Simulation summary

orthorhombic SrAuGa [Imm2] was studied in DFT-r2SCAN, where its shear modulus equals 23 GPa and its Young's modulus equals 60 GPa.
chalcopyrite-type ZnGeP2 was studied in r2SCANh, where its net moment equals 0.00 μB per atom.